{"formula": "orthorhombic perovskite lead zirconate", "sg": "Pbam", "case": "oxygen-site arsenic (As_O), 4e Wyckoff site with mixed coordination by zirconium (2) and lead (2), ⟨d⟩ = 2.33 Å over all neighbours", "xc": "DFT-r2SCAN", "remark": "this charge state isn't settled", "QTAIM charge of the As atom with the defect in the +7 charge state [e]": 2.22, "QTAIM charge of the As atom with the defect in the +5 charge state [e]": 1.37, "QTAIM charge of the As atom with the defect in the +4 charge state [e]": 1.09, "QTAIM charge of the As atom with the defect in the -1 charge state [e]": -1.20}
{"formula": "NH2/NH-terminated β-Si3N4(0001) (6.0 NH2 nm⁻², 6.0 NH nm⁻²)", "case": "band of the Si-N stretch of NH2 bonded to Si (2 modes per cell) at the reacting site after the step N-H* + Si(nPr)Cl3 → N-Si(nPr)Cl2* + HCl, 1.5 nm² supercell", "xc": "DFT-PBEsol", "remark": "the product may have lower forms", "d_avg of the bonds involved in the stretching mode [Å]": 1.726}